Computed values

When Ta2Ti3WRu6 (space group No. 71) is calculated with optB86b-vdW (remark: doubtful: it includes the strain energy of another functional's geometry), the excess enthalpy over a mechanical mixture of Immm Ta5WRu6 and Immm Ti5WRu6 is 37.19 meV/atom.